| crystal | symmetry | theory | elastic constant (C44) [GPa] | elastic constant (C55) [GPa] | elastic constant (C66) [GPa] | elastic constant (C14) [GPa] | elastic constant (C15) [GPa] | elastic constant (C16) [GPa] |
|---|---|---|---|---|---|---|---|---|
| CaCuP2O7 | No. 2 | r²SCAN | 30.6 | 44.7 | 60.2 | 7.1 | -26.7 | 3.6 |